Calculated properties

| crystal | symmetry | system | theory | calculated band gap [eV] |
|---|---|---|---|---|
| SrSn2As2 | C2/m, No. 12 | - | r²SCAN50 | 1.28 |
| orthorhombic LaInO3 | - | -1.5% uniaxial strain along [100] | DFT-r2SCAN | 3.52 |
| Na2YSbTe4 | P2/m, No. 10 | - | DFT-PBEsol | 0.95 |
| Ti2HfMoC4 | P2/m, No. 10 | - | DFT-PBEsol | 0.00 |
| Ti4Mo | I4/m, No. 87 | - | HSEsol | 0.00 |
| WTlOI2Br2 | C2/m | - | DFT-r2SCAN | 0.00 |
| AsOCl | P4/nmm | - | HSE06+D3 | 2.67 |
| Rb4HCl3 | Cmmm | at 8 GPa | DFT-r2SCAN | 4.37 |